Computed values

tetragonal In3 Pt12 Rh1 in P4/mmm, no. 123 | DFT (r2SCAN) | Fermi-level DOS including spin-orbit effects 0.76 per eV per atom
cubic Ga1 Pd1 Sb1 in F4̄3m, no. 216 | DFT (r2SCAN) | Pd 4d orbital occupancy per atom 9.3 | mean energy of the filled palladium 4d states measured from the Fermi level -3.97 eV | Ga 4s orbital occupancy per atom 1.3 | mean energy of the filled gallium 4s states measured from the Fermi level -6.20 eV | Ga 4p orbital occupancy per atom 1.9 | Sb 5s orbital occupancy per atom 1.6
PdPt14Al in Amm2 | DFT (r2SCAN) | bulk resistivity times mean free path along the axis where the product is largest 17.5 ×10⁻¹⁶ Ω m²
orthorhombic Eu1 H4 N12 P6 in Fmm2, no. 42 | DFT (r2SCAN) | relative change in magnetic moment per unit volumetric strain, (dM/M)/(dV/V) 0.01 | bulk modulus B 101 GPa
cubic Bi1 K3 Se3 in P2₁3, no. 198 | r²SCAN+rVV10 shifted to the HSE06 gap | zero-frequency electronic refractive index 2.25 | ε_inf 5.05 | index of refraction at 589 nm 2.47 | constringence 5.9 | E_onset (direct absorption, α = 1/μm) 2.88 eV | calculated absorption onset energy minus bandgap 0.01 eV
orthorhombic Cu2 Ga1 Pt5 in Pbam, no. 55 | DFT (r2SCAN) | modulus of the gallium nuclear quadrupole coupling e²Qq/h 18.6 MHz | highest pure quadrupole resonance frequency of gallium 10.1 MHz
rhombohedral Nb1 Se8 Zr3 in R3̄m, no. 166 | hybrid DFT (HSE06) | maximum magnitude of the atomic-sphere moment μ(Nb) 0.28 μB
C6H5K2NaO7 in P-1 | r²SCAN+rVV10 | O 2p orbital occupancy per atom 4.8 | centroid of the occupied O 2p PDOS (E_VBM = 0) -2.86 eV